Simulation summary

MoTeSe in No. 160 | optB88-vdW | E$_{form}$ -0.40 eV per atom
GaTe, sheet | PBE+D3(BJ) | E$_{form}$ -0.23 eV per atom